r2SCAN+U predicts that AlWO4 in C2/m has a D_calc of 7.67 g/cm3. Experimentally, it has a density of 7.69 g/cm³ (single crystal).

DFT-r2SCAN predicts that Sm2O2Te in I4/mmm (remark: 4f levels left out) has a D_calc of 7.49 g/cm3.